DFT results

The magnesium–vacancy complex (Mg_Al–Va_O) in theta-alumina (C2/m, No. 12) (charge 0, spin 1/2, on the O site with 3 Al at a mean 1.83 Å and the Al site with 6 O at a mean 1.93 Å, about C1 symmetry, nucleus: Al with 3 O at 1.74 to 1.78 Å, with the most spin) was studied in HSE06 hybrid DFT (remark: this charge is never the stable one; the isotropic part lacks core polarization), where its principal ²⁷Al hyperfine value (smallest in size) equals 498 MHz, its principal ²⁷Al hyperfine value (middle in size) equals 498 MHz and its principal ²⁷Al hyperfine value (largest in size) equals 591 MHz. Within HSE06 hybrid DFT, Pt on Al's site in wurtzite AlN (P63mc) (charge 0, spin 3/2, about C3v symmetry, nucleus: Al with 4 N at 1.87 to 1.89 Å, 3.1 Å from the atom with the most spin, mean of 3 alike) (remark: the isotropic part lacks core polarization) is found to have a principal ²⁷Al hyperfine value (smallest in size) of -0.12 MHz, a principal ²⁷Al hyperfine value (middle in size) of 0.50 MHz and a principal ²⁷Al hyperfine value (largest in size) of 1.64 MHz.